First-principles data

NaRhF5 (space group C2/c) / r2SCAN / CBM effective mass: 21.00 mₑ
orthorhombic In$_{3}$(BF$_{4}$)F$_{2}$ (space group Cmcm, No. 63) / r2SCAN+rVV10 / m$_{e}$* along a: 0.49 mₑ / c-axis electron effective mass: 0.66 mₑ / effective mass of electrons along the crystallographic b axis: 3.0 mₑ